When WF6 adsorbed on fluorinated wurtzite ZnO(10-10), with 11.9 F per nm² (coverage 0.75 per nm², reacted: split into WF5 (on O and Zn) and F (on Zn), 1 W-F bond opened) is calculated with HSE06-D3//r2SCAN+rVV10 (remark: not checked against measurements; the surface is metastable, as it has a lower form; other products may be lower), the reactive adsorption energy from the gas (negative if exothermic) is -0.87 eV.
We ran rev-vdW-DF2//r2SCAN+rVV10 on Ge(100)-(2×1) with one OH and one H on each dimer (OH all on the same side of the row) and adsorbed CO (coverage 0.78 per nm², reacted: CHO2 (with OH from the surface, on Ge)) (remark: not checked against measurements; other products may be lower) and found that its reactive adsorption energy from the gas (negative if exothermic) is -1.13 eV.